* gas-phase ion-pair formation e⁻ + CH2FCH=CH2 → CH2FCHCH⁺ (rearranged) + H⁻ + e⁻, parent molecule: 3-fluoropropene: ωB97M-V//ωB97X-D3(BJ) (remark: not checked against measurements) thermochemical threshold energy at 0 K 11.79 eV
* gas-phase dissociative electron attachment e⁻ + HfH(NMe2)2 → HfH(NMe2) + NMe2⁻: r2SCAN-D4//ωB97X-D3(BJ) (remark: not checked against measurements; the spin-orbit correction may lower a closed shell slightly too much) thermochemical threshold energy at 0 K 3.65 eV